DFT results

## bare Mo(110), surface Mo atom (bonded to 10 Mo, and to O and Cu of the adsorbate; 0.1 Å above the adsorbate-free surface's top heavy atom) beside the adsorbed product of the step Cu(acac)2 → Cu(acac)* + acac*, coverage 0.89 per nm²
r2SCAN+rVV10 results
remark: the product may have lower forms
shortest Mo–Mo bond length: 2.69 Å
length of the longest molybdenum–molybdenum bond: 3.25 Å
Mo–O bond length to the adsorbate: 2.08 Å
Mo–Cu bond length to the adsorbate: 2.61 Å